Calculated properties

Calculations on Ta₃Ba₂NaO₁₀ (space group P4/mmm) with GGA-PBE (remark: doubtful: the cell is unstable against strain in DFT) yield an elastic constant C11 of 270.3 GPa, an elastic constant C12 of 37.70 GPa, an elastic constant C13 of 59.69 GPa, an elastic constant C33 of 92.15 GPa and an elastic constant C44 of -393.2 GPa. With PET-MAD-S 1.6 (machine-learned potential), we obtain for K2Cd3Ga3 (space group R3m) an elastic constant C11 of 16.65 GPa, an elastic constant C12 of 25.74 GPa, an elastic constant C13 of 19.89 GPa, an elastic constant C33 of 68.76 GPa and an elastic constant C44 of -1.07 GPa. Calculations on Ti (titanium) (space group Im3̄m) with GGA-PBE (remark: doubtful: the cell is unstable against strain in DFT) yield an elastic constant C11 of 90.72 GPa, an elastic constant C12 of 113.4 GPa and an elastic constant C44 of 39.23 GPa. With PET-OMat-S (machine-learned potential), we obtain for FeRuTi₂O₆ (space group R3) (remark: doubtful: it relaxed to a cell whose proportions differ from the given one's by over 8%) an elastic constant C11 of 142.1 GPa, an elastic constant C12 of 123.9 GPa, an elastic constant C13 of 106.6 GPa, an elastic constant C33 of 198.8 GPa and an elastic constant C44 of 15.56 GPa. Calculations on GaSn2 (space group Fm-3m) (on the lattice of AgSn2) with GGA-PBEsol yield an elastic constant C11 of 71.60 GPa, an elastic constant C12 of 58.62 GPa and an elastic constant C44 of -8.15 GPa. With PET-MAD-S 1.6 (machine-learned potential), we obtain for Al₄C₂Ge (space group R3m) an elastic constant C11 of 192.0 GPa, an elastic constant C12 of 70.93 GPa, an elastic constant C13 of 58.28 GPa, an elastic constant C33 of 174.2 GPa and an elastic constant C44 of -6.78 GPa. Calculations on B2 RhTi with GGA-PBEsol (remark: doubtful: the cell is unstable against strain in DFT) yield an elastic constant C11 of 160.6 GPa, an elastic constant C12 of 230.1 GPa and an elastic constant C44 of 66.29 GPa. With PET-OMat-S (machine-learned potential), we obtain for Al₂CuNi (space group P4mm) an elastic constant C11 of 122.4 GPa, an elastic constant C12 of 133.9 GPa, an elastic constant C13 of 98.06 GPa, an elastic constant C33 of 225.5 GPa and an elastic constant C44 of 92.33 GPa.